First-principles data

crystal; system; method; ∫(ρ↑ − ρ↓) dV over the atom's Voronoi cell [electrons]
c-silicon; substitutional Ir atom, charge 0, spin 1/2, about C3v symmetry, nucleus: Si with 4 Si at 2.35 to 2.36 Å, 5.86 Å from the atom with the most spin, mean of 3 alike; DD-PBE0 on HSE06 geometries; 0.024